Formula  System  Method  Remark  Q_Bader of N (ground state) [e]  Atoms-in-molecules (AIM) charge on N with the core vacancy present and its charge counted [e]
β-Si₃N₄(0001) surface with 6.0 NH₂ and 6.0 NH groups per nm²  surface N atom (bonded to H and Si, and to Hf of the adsorbate; accepting an H bond from N; 0.1 Å above the adsorbate-free surface's top heavy atom) beside the adsorbed product of the step N-Hf(NMe2)3* + NH3 → N-Hf(NH2)(NMe2)2* + HNMe2 (earlier: Hf(NMe2)4 binds at N-H and loses NMe2 as HNMe2), θ = 0.67 nm⁻²  r2SCAN on r2SCAN+rVV10 geometries  the product may have lower forms  -1.81  -1.48